r²SCAN predicts that Se for Si in the film (site 2, with 4 Ti and 2 Si as neighbours) at a contact of amorphous Ti0.50Si0.50 on Si, wide sample 3 has a dopant-induced volume change of 4.78 Å³, an energy retained once the dopant has been removed of 0.00013 eV and a magnitude of the irreversible volume change left after dopant removal of 0.59 Å³. r²SCAN gives interstitial In in the amorphous film of an a-Ti0.50(Si,Ge)0.50/Si0.5Ge0.5 contact (site 3, 4 Ti, 3 Ge and 3 Si neighbors, sample 17) a dopant-induced volume change of 3.73 Å³, an energy retained once the dopant has been removed of 0.00 eV and a magnitude of the irreversible volume change left after dopant removal of 0.18 Å³.